Crystal & System & Method & Remark & Result \\
\hline
interstitial O in amorphous InGaZnO4 of low density (4.75 g/cm³) & at a site where it rests at charge 0 as a peroxide ion, with O bonded to Ga at 1.86 Å, and O bonded to Zn at 1.97 Å, In at 2.14 Å & r²SCAN & a learned potential made the glass; not checked against measurements, and a related check on crystals missed; a single hole may be bound too weakly; one site in one model & charge-state transition level (0/-) under the CBM 0.75 eV; charge-state transition level (-/2-) under the CBM 0.91 eV; charge-state transition level (0/-) referenced to the VBM 0.70 eV; charge-state transition level (-/2-) referenced to the VBM 0.53 eV \\
nitrogen-on-oxygen substitutional defect in amorphous indium-gallium-zinc oxide (In:Ga:Zn molar ratio of 1:4:1) & local environment of the original O: Zn–O 1.96 and 1.98 Å, Ga–O 2.02 Å, In–O 2.17 Å & HISS & a learned potential made the glass; not checked against measurements, and a related check on crystals missed; a single hole may be bound too weakly; one site in one model & charge-state transition level (0/-) under the CBM 1.75 eV; charge-state transition level (0/-) referenced to the VBM 2.18 eV \\
interstitial O in a non-crystalline In-Ga-Zn mixed oxide (In:Ga:Zn = 4:1:1 by moles of metal) & site that at defect charge 0 hosts a peroxo group, with two O–In bonds of 2.10 and 2.37 Å from one O and two of 2.23 and 2.28 Å from the other & DD-PBE0 & a learned potential made the glass; not checked against measurements, and a related check on crystals missed; one site in one model & charge-state transition level (0/2-) under the CBM 1.26 eV; charge-state transition level (0/2-) referenced to the VBM 1.80 eV \\
a-In-Ga-O (In:Ga = 1:1) containing an O_i defect & site hosting a peroxo group at defect charge 0, one O having Ga and In neighbors at 1.92 and 2.27 Å respectively, its partner two Ga at 1.91 and 2.05 Å & r²SCAN & a learned potential made the glass; not checked against measurements, and a related check on crystals missed; the RPA puts such levels lower in energy; one site in one model & charge-state transition level (0/2-) under the CBM 0.53 eV \\
N on O's site in amorphous In-Ga-Zn oxide (In:Ga:Zn = 5:1:3) & at an O site originally bonded to Zn at 2.10 Å, In at 2.10 Å, In at 2.12 Å, In at 2.33 Å & HSE06 & a learned potential made the glass; not checked against measurements, and a related check on crystals missed; the RPA puts such levels lower in energy; one site in one model & charge-state transition level (+/-) under the CBM 0.96 eV \\
single O$_2$ molecule in an interstitial position in amorphous 3:1 In-Ga oxide & cavity-adjacent position occupied in the 0 charge state by spin-triplet O$_2$, both O atoms uncoordinated by metal & HSE06 (relaxed in HSE06) & a learned potential made the glass; not checked against measurements, and a related check on crystals missed; one site in one model & charge-state transition level (0/2-) under the CBM 0.33 eV; charge-state transition level (0/-) under the CBM 0.21 eV; charge-state transition level (-/2-) under the CBM 0.45 eV \\
nitrogen-on-oxygen substitutional defect in amorphous indium-gallium-zinc oxide (In:Ga:Zn molar ratio of 3:2:1) & O site with d(O–Ga) = 1.84 Å and d(O–In) = 2.08, 2.11 Å in the defect-free cell & HSE06 & a learned potential made the glass; not checked against measurements, and a related check on crystals missed; the RPA puts such levels lower in energy; one site in one model & charge-state transition level (+/-) under the CBM 0.36 eV \\
nitrogen-on-oxygen substitutional defect in amorphous indium-gallium-zinc oxide (In:Ga:Zn molar ratio of 2:2:1) & O site, first coordination shell in the undefected structure: 3 In at 2.04, 2.06, 2.07 Å & HSE06 (relaxed in HSE06) & a learned potential made the glass; not checked against measurements, and a related check on crystals missed; one site in one model & charge-state transition level (+/0) under the CBM 1.05 eV; charge-state transition level (0/-) under the CBM 1.14 eV; charge-state transition level (+/-) referenced to the VBM 1.38 eV; charge-state transition level (+/0) referenced to the VBM 1.43 eV; charge-state transition level (0/-) referenced to the VBM 1.33 eV \\
interstitial O$_2$ in a-InGaZnO with In:Ga:Zn = 4:2:3 & void-adjacent site whose q = 0 configuration is triplet O$_2$ bound end-on to In, O–In = 2.59 Å, distal O not metal-bound & HSE06 & a learned potential made the glass; not checked against measurements, and a related check on crystals missed; one site in one model & charge-state transition level (0/2-) under the CBM 0.60 eV \\
amorphous Ga$_2$O$_3$ containing one interstitial O$_2$ molecule & cavity-adjacent position occupied in the 0 charge state by spin-triplet O$_2$, both O atoms uncoordinated by metal & HSE06 & a learned potential made the glass; not checked against measurements, and a related check on crystals missed; one site in one model & charge-state transition level (0/2-) under the CBM 1.31 eV; charge-state transition level (0/-) under the CBM 1.04 eV; charge-state transition level (-/2-) under the CBM 1.57 eV \\
O vacancy with two H inside, in amorphous GaZnO (cation ratio Ga:Zn = 1:5) & avg. over sites & HISS & a learned potential made the glass; not checked against measurements & charge-state transition level (2+/0) under the CBM 0.34 eV; E$_{CBM}$ − ε(+2/0), with any energy-lowering hop made in each charge state 0.35 eV \\
single O$_2$ molecule in an interstitial position in amorphous 1:3 In-Zn oxide & at a site beside a void where it rests at charge 0 as a triplet O2 molecule, with O bonded to Zn at 2.23 Å, and O bonded to In at 2.48 Å & HSE06 & a learned potential made the glass; not checked against measurements, and a related check on crystals missed; one site in one model & charge-state transition level (0/2-) under the CBM 0.68 eV; charge-state transition level (0/-) under the CBM 1.20 eV; charge-state transition level (-/2-) under the CBM 0.16 eV \\